Computed values

[r²SCAN+rVV10] single Cu adatom on the Cu_0.75Sn_0.25 surface alloy on Cu(100) (alloyed in the top layer only) (remark: the adatom is partly embedded, or the surface buckles under it; probably depends on the cell's size; the added element's arrangement is assumed): adatom–surface-atom exchange energy = -0.301 eV
[r²SCAN+rVV10] single Ru adatom on Mo(110) with Au in a quarter of its top layer (remark: the added element's arrangement is assumed): adatom–surface-atom exchange energy = -0.692 eV